First-principles data

Crystal; Case; Functional; Remark; Arrhenius activation energy of the reaction from the adsorbed state at 250 °C [eV]; log10(ν / s⁻¹) of the reaction out of the adsorbed state at 250 °C; lg(k/s⁻¹) for the reaction starting from the adsorbed state, 250 °C; log10 of the backward rate constant (s⁻¹) at 250 °C; Arrhenius activation energy for desorption of the gaseous product at 250 °C [eV]; log10 of the pre-exponential of the product desorption step in s⁻¹ at 250 °C
amorphous HfO2 surface bearing 6.7 OH groups per nm²; "reaction O-H* + GaCl3 → O-GaCl2* + HCl at a full inhibitor layer of aniline (bound by aniline + OH* → C6H6N* + H2O; 4.2 per nm²), less one molecule per cell,, 1.19 nm² cell, gas at 10 Pa"; transition-state theory on r2SCAN+rVV10; "not checked against measurements; one patch of a glass that a learned potential made; with estimated vibrations"; 0.57; 13.1; 7.6; 9.0; 0.32; 16.0